{"compound": "Mo(110) surface reaction step Al(CH3)3(s) + MoO2Cl2(s) → Al(CH3)3Cl(s) + MoO2Cl(s), with (s) denoting an adsorbed surface species", "method": "rev-vdW-DF2", "remark": "this method missed its lab check; only an estimate, as no saddle converged", "ΔE‡ from the separately adsorbed reactants [eV]": 0.88}
{"compound": "HI(a) + F(a) → HF(a) + I(a) on Ru(0001)", "method": "optB88-vdW//rev-vdW-DF2", "remark": "the same calculation in rev-vdW-DF2 missed its lab check; a lower minimum lies just before the saddle; the top lies below the separated reactants or products", "ΔE‡ from the separately adsorbed reactants [eV]": -0.14}
{"compound": "the reaction HCOOH* + Cl* → HCOO* + HCl* on Rh(111) precovered with 6.0 Cl per nm²", "system": "1.01 nm² cell", "method": "r²SCAN+rVV10//rev-vdW-DF2", "remark": "the same calculation in rev-vdW-DF2 missed its lab check on clean surfaces' barriers; the slab's lower magnetic state isn't used", "ΔE‡ from the separately adsorbed reactants [eV]": 0.92, "reverse Ea relative to isolated adsorbed products [eV]": 0.50, "ΔEa,app (covered − clean), with gas-phase reference states [eV]": 0.59}
{"compound": "reaction Ir(acac)(CO)2* + O* → Ir(CH3C(O)CC(CH3)O)(CO)2* + OH* on Ir(111)", "system": "acac: acetylacetonate", "method": "optB88-vdW//rev-vdW-DF2", "remark": "the same calculation in rev-vdW-DF2 missed its lab check", "ΔE‡ from the separately adsorbed reactants [eV]": 1.64}